Crystal & Space group & Method & Remark & Excess enthalpy over a mechanical mixture of C2/m LaSe2 and C2/m YSe2 [meV atom⁻¹] \\
\hline
LaYSe4 & C2/m & MS1 & doubtful: the cell and its end members may not have kept one structure & 9.544 \\
LaSe8Y3 & Cm & WC & doubtful: it includes the strain energy of another functional's geometry & 12.76 \\